Crystal & Space group & Case & Method & Remark & ε$_s$ \\
\hline
KH & P6$_3$/mmc & - & DFT-PBEsol & - & 7 \\
Zn$_5$BeS$_6$ & P3m1 & - & DFT-PBEsol & - & 9 \\
Cu$_2$MgSiS$_4$ & I$\bar{4}$2m & - & r2SCAN+D3(BJ) & - & 8 \\
MgSiPSb & Cc & - & DFT (r2SCAN) & doubtful & 12 \\
Ga$_2$SeTe$_2$ & Cc & - & DFT-PBEsol & doubtful & 14 \\
Al$_5$InAs$_3$P$_3$ & P3m1 & - & DFT-PBEsol & doubtful & 12 \\
Ir$_2$SbAsSe$_2$ & P2$_1$ & -1.5% axial strain in the [001] direction & DFT-PBEsol & - & 23 \\
MgLuNO & P4/mmm & - & DFT-PBEsol & doubtful & 43 \\